crystal	space group	system	method	remark	result
m-ZrO₂	-	N on the O site adjacent to Nb on the Zr site, charge +1, spin 1/2, on the O site with 3 Zr at a mean 2.09 Å, about C1 symmetry, nucleus: O with 1 Nb at 1.91 Å and 2 Zr at 2.18 to 2.26 Å, 2.66 Å from the atom with the most spin	r²SCAN on HSE06 geometries	this charge is never the stable one; in a test radical the isotropic part was over 25% off the all-electron value	¹⁷O isotropic hyperfine coupling constant -18.2 MHz; uniaxial hyperfine constant b of the oxygen-17 nucleus (A∥ = a + 2b) -11.7 MHz
cubic Y₂O₃	Ia3̄	Hf on the Y site adjacent to Zr on the Y site, charge +1, spin 1/2, on the Y site with 6 O at a mean 2.28 Å and the Y site with 6 O at a mean 2.28 Å, about C1 symmetry, nucleus: O with 1 Hf at 2.09 Å, 1 Zr at 2.21 Å and 2 Y at 2.37 to 2.44 Å, 2.21 Å from the atom with the most spin	DD-PBE0 on HSE06 geometries	-	¹⁷O isotropic hyperfine coupling constant -13.6 MHz; uniaxial hyperfine constant b of the oxygen-17 nucleus (A∥ = a + 2b) -4.19 MHz; ¹⁷O quadrupolar coupling constant CQ 0.85 MHz; spin-up minus spin-down electron count in the atom's Voronoi cell 0.075 electrons
β-Ga₂O₃	-	Mg on the Ga site adjacent to Si on the Ga site, charge +1, spin 1/2, on the Ga site with 4 O at a mean 1.84 Å and the Ga site with 6 O at a mean 2.00 Å, about C1 symmetry, nucleus: O with 3 Ga at 1.85 to 1.94 Å, 2.72 Å from the atom with the most spin	DD-PBE0 on HSE06 geometries	-	¹⁷O isotropic hyperfine coupling constant -8.99 MHz; uniaxial hyperfine constant b of the oxygen-17 nucleus (A∥ = a + 2b) -7.67 MHz; ¹⁷O quadrupolar coupling constant CQ 6.81 MHz; spin-up minus spin-down electron count in the atom's Voronoi cell 0.041 electrons
zircon-type HfSiO₄	-	Sc on the Hf site, charge +1, spin 1, about C1 symmetry, nucleus: O with 1 Si at 1.65 Å and 2 Hf at 2.18 to 2.28 Å, 4.39 Å from the atom with the most spin	HSE06 hybrid DFT	a lower, rearranged state exists	¹⁷O isotropic hyperfine coupling constant -18.8 MHz; uniaxial hyperfine constant b of the oxygen-17 nucleus (A∥ = a + 2b) -20.0 MHz; ¹⁷O quadrupolar coupling constant CQ 3.31 MHz; EFG asymmetry parameter η 0.50; spin-up minus spin-down electron count in the atom's Voronoi cell 0.238 electrons; spin-up minus spin-down s occupation in the atom's PAW sphere 0.006 electrons
monoclinic HfO₂	P2₁/c	Zr on the Hf site adjacent to the N interstitial, charge +2, spin 1/2, about C1 symmetry, nucleus: O with 1 N at 1.36 Å and 3 Hf at 2.24 to 2.43 Å, 1.36 Å from the atom with the most spin	HSE06 hybrid DFT	-	¹⁷O isotropic hyperfine coupling constant -14.4 MHz; uniaxial hyperfine constant b of the oxygen-17 nucleus (A∥ = a + 2b) -22.0 MHz; ¹⁷O quadrupolar coupling constant CQ -11.9 MHz; EFG asymmetry parameter η 0.39; spin-up minus spin-down electron count in the atom's Voronoi cell 0.113 electrons; spin-up minus spin-down s occupation in the atom's PAW sphere 0.002 electrons
α-Al₂O₃	R3̄c	Ir on the Al site, charge +1, spin 1/2, about C3 symmetry, nucleus: O with 3 Al at 1.88 to 2.07 Å and 1 Ir at 1.99 Å, 1.99 Å from the atom with the most spin, mean of 3 alike	DD-PBE0 on HSE06 geometries	-	¹⁷O isotropic hyperfine coupling constant -2.88 MHz; uniaxial hyperfine constant b of the oxygen-17 nucleus (A∥ = a + 2b) -5.83 MHz; ¹⁷O quadrupolar coupling constant CQ -4.22 MHz; spin-up minus spin-down electron count in the atom's Voronoi cell 0.029 electrons
alpha-quartz SiO2	P3221	Ga on Si's site next to S on O's site, charge 0, spin 1/2, about C1 symmetry, nucleus: O with 2 Si at 1.61 to 1.62 Å, 3.07 Å from the atom with the most spin	PBEsol on HSE06 geometries	-	¹⁷O isotropic hyperfine coupling constant -3.17 MHz; uniaxial hyperfine constant b of the oxygen-17 nucleus (A∥ = a + 2b) -2.02 MHz; ¹⁷O quadrupolar coupling constant CQ -5.23 MHz; spin-up minus spin-down electron count in the atom's Voronoi cell 0.013 electrons
HfZrO₄	Pc	C on the O site adjacent to Sr on the Hf site, polar orthorhombic phase, Hf and Zr in alternate (001) planes, charge -1, spin 1/2, on the O site with 2 Hf and 1 Zr at a mean 2.11 Å, about C1 symmetry, nucleus: O with 1 C at 1.45 Å, 2 Zr at 2.27 to 2.28 Å and 2 Hf at 2.28 to 2.60 Å, 1.45 Å from the atom with the most spin	HSE06 hybrid DFT	-	¹⁷O isotropic hyperfine coupling constant -9.63 MHz; uniaxial hyperfine constant b of the oxygen-17 nucleus (A∥ = a + 2b) -14.0 MHz; ¹⁷O quadrupolar coupling constant CQ -6.97 MHz; EFG asymmetry parameter η 0.41; spin-up minus spin-down electron count in the atom's Voronoi cell 0.086 electrons; spin-up minus spin-down s occupation in the atom's PAW sphere 0.001 electrons
zircon-type ZrSiO₄	-	F on the O site adjacent to the H interstitial, charge +1, spin 1/2, about C1 symmetry, nucleus: O with 1 Si at 1.61 Å and 2 Zr at 2.20 to 2.23 Å, 2.2 Å from the atom with the most spin	PBEsol on HSE06 geometries	this charge is never the stable one	¹⁷O isotropic hyperfine coupling constant 2.48 MHz; uniaxial hyperfine constant b of the oxygen-17 nucleus (A∥ = a + 2b) -1.68 MHz; spin-up minus spin-down electron count in the atom's Voronoi cell 0.034 electrons
ZnO	-	Ir on the Zn site, charge 0, spin 3/2, about C3v symmetry, nucleus: O with 3 Zn at 1.96 to 1.97 Å and 1 Ir at 2.13 Å, 2.13 Å from the atom with the most spin	r²SCAN on HSE06 geometries	in a test radical the isotropic part was over 25% off the all-electron value	¹⁷O isotropic hyperfine coupling constant -20.4 MHz; uniaxial hyperfine constant b of the oxygen-17 nucleus (A∥ = a + 2b) -3.03 MHz
rutile GeO₂	P4₂/mnm	Ga on the Ge site adjacent to Si on the Ge site, charge +1, spin 1, about Cs symmetry, nucleus: O with 1 Si at 1.83 Å and 2 Ge at 1.92 Å, 4.86 Å from the atom with the most spin, mean of 2 alike	PBEsol on HSE06 geometries	not a gapped ground state in this method	¹⁷O isotropic hyperfine coupling constant -3.18 MHz; uniaxial hyperfine constant b of the oxygen-17 nucleus (A∥ = a + 2b) -6.70 MHz; ¹⁷O quadrupolar coupling constant CQ 6.11 MHz; spin-up minus spin-down electron count in the atom's Voronoi cell 0.084 electrons
sinoite (Si₂N₂O)	-	Co on the Si site, charge -1, spin 2, about C1 symmetry, nucleus: O with 1 Si at 1.59 Å and 1 Co at 1.79 Å, 1.79 Å from the atom with the most spin	PBEsol on HSE06 geometries	-	¹⁷O isotropic hyperfine coupling constant -17.5 MHz; uniaxial hyperfine constant b of the oxygen-17 nucleus (A∥ = a + 2b) -2.78 MHz; ¹⁷O quadrupolar coupling constant CQ -2.96 MHz; spin-up minus spin-down electron count in the atom's Voronoi cell 0.228 electrons
bixbyite In₂O₃	-	Ag on the In site, charge -1, spin 1/2, on the In site with 6 O at a mean 2.19 Å, about C2 symmetry, nucleus: O with 3 In at 2.13 to 2.18 Å and 1 Ag at 2.29 Å, 2.29 Å from the atom with the most spin, mean of 2 alike	HSE06 hybrid DFT	-	¹⁷O isotropic hyperfine coupling constant -35.5 MHz; uniaxial hyperfine constant b of the oxygen-17 nucleus (A∥ = a + 2b) -16.9 MHz; ¹⁷O quadrupolar coupling constant CQ 1.07 MHz; EFG asymmetry parameter η 0.63; spin-up minus spin-down electron count in the atom's Voronoi cell 0.099 electrons; spin-up minus spin-down s occupation in the atom's PAW sphere 0.005 electrons
rutile TiO₂	-	Hg on the Ti site, charge -1, spin 1/2, about Ci symmetry, nucleus: O with 2 Ti at 1.83 to 1.86 Å and 1 Hg at 2.31 Å, 2.31 Å from the atom with the most spin, mean of 2 alike	DD-PBE0 on HSE06 geometries	this charge is never the stable one	¹⁷O isotropic hyperfine coupling constant -0.70 MHz; uniaxial hyperfine constant b of the oxygen-17 nucleus (A∥ = a + 2b) -5.23 MHz; ¹⁷O quadrupolar coupling constant CQ -2.00 MHz; spin-up minus spin-down electron count in the atom's Voronoi cell 0.029 electrons
A-La₂O₃	-	Al on the La site adjacent to N on the O site, charge +2, spin 1/2, on the O site with 4 La at a mean 2.39 Å, about C1 symmetry, nucleus: O with 1 N at 1.37 Å and 5 La at 2.70 to 3.11 Å, 1.37 Å from the atom with the most spin	DD-PBE0 on HSE06 geometries	-	¹⁷O isotropic hyperfine coupling constant -24.3 MHz; uniaxial hyperfine constant b of the oxygen-17 nucleus (A∥ = a + 2b) -43.9 MHz; ¹⁷O quadrupolar coupling constant CQ -11.0 MHz; spin-up minus spin-down electron count in the atom's Voronoi cell 0.251 electrons